Zr(NEtMe)4 adsorbed on a free monolayer of WSe2, not dissociated, surface concentration 0.66E14 cm-2 by RPBE-D3//r2SCAN+rVV10 (remark: not checked against measurements) → adsorbate binding energy Eb (more negative = stronger binding) -1.06 eV
Cl adatom on the Si-terminated (10-12) surface of NbSi2 by optB88-vdW//rev-vdW-DF2 (remark: the same calculation in rev-vdW-DF2 missed its lab check) → adsorption energy ΔE_ads (exothermic negative) -3.67 eV, formation energy (reference species: HCl(g), H2(g)) -1.47 eV
WCl5 on TiN(111) with θ(O) = 1 ML in the next N lattice positions and θ(H) = 1/3 ML on top of the O, not dissociated, surface concentration 1.08E14 cm-2 by vdW-DF2 (remark: not checked against measurements; an idealized termination) → adsorbate binding energy Eb (more negative = stronger binding) -1.11 eV
CH3I surface species on an Al3Ti(110) slab with aluminum termination by RPBE//rev-vdW-DF2 (remark: the same calculation in rev-vdW-DF2 missed its lab check) → adsorption energy ΔE_ads (exothermic negative) -0.01 eV, formation energy relative to CH4(g), HI(g) and H2(g) 0.72 eV
EtCOOH adsorbed on Ir(111), with a quarter layer of O in fcc hollows (2×2), not dissociated, surface concentration 0.98E14 cm-2 by vdW-DF2 (remark: not checked against measurements; at best metastable, as a reacted form is lower in r2SCAN+rVV10) → adsorbate binding energy Eb (more negative = stronger binding) -0.82 eV
Al(N(CH3)2)2(acac) adsorbed on Al-terminated RuAl(100), acac: acetylacetonate by optB88-vdW//rev-vdW-DF2 (remark: the same calculation in rev-vdW-DF2 missed its lab check) → adsorption energy ΔE_ads (exothermic negative) -3.61 eV, formation energy w.r.t. Al(s) + CH4(g) + H2O(g) + NH3(g) + H2(g) 2.71 eV
RuO2 adsorbed on Ru(0001) precovered with 5.9 N per nm², 1.02 nm² cell by r2SCAN+rVV10//rev-vdW-DF2 (remark: the same calculation in rev-vdW-DF2 missed its lab check on clean surfaces) → adsorption energy ΔE_ads (exothermic negative) -4.38 eV, weakening of adsorption relative to the clean surface (positive if weaker) 1.12 eV
adsorbed H2O on bare amorphous InGaZnO4, not dissociated, surface concentration 0.86E14 cm-2 by RPBE-D3//r2SCAN+rVV10 (remark: not checked against measurements; one small patch, and a learned potential made the glass; at best metastable, as a reacted form is lower in r2SCAN+rVV10) → adsorbate binding energy Eb (more negative = stronger binding) -1.18 eV
cyclo[C(CH3)CH2CH2CH2CH] adsorbed on Sc/Si-terminated ScSi(010) (axes c < a < b) by optB88-vdW//rev-vdW-DF2 (remark: the same calculation in rev-vdW-DF2 missed its lab check; the program warned about an electronic state) → adsorption energy ΔE_ads (exothermic negative) -0.96 eV, formation energy (reference species: CH4(g), H2(g)) 4.28 eV
adsorbed HF on Al-terminated θ-CuAl2(001) by RPBE//rev-vdW-DF2 (remark: the same calculation in rev-vdW-DF2 missed its lab check; some starts fell apart, so it may be short-lived) → adsorption energy ΔE_ads (exothermic negative) 0.00 eV
EtOH adsorbed on GaN(0001), with NH2 on three in four of the top Ga atoms and NH3 on the rest, not dissociated, surface concentration 0.95E14 cm-2 by ωB97M-V//r2SCAN+rVV10 (remark: not checked against measurements; the slab has an unscreened polarization field) → adsorbate binding energy Eb (more negative = stronger binding) -0.44 eV
1,3-dimethylimidazol-2-ylidene adsorbed on bare Cu(111), not dissociated, surface concentration 1.14E14 cm-2 by rev-vdW-DF2 (remark: the same calculation in r2SCAN+rVV10 missed its lab check) → adsorbate binding energy Eb (more negative = stronger binding) -1.50 eV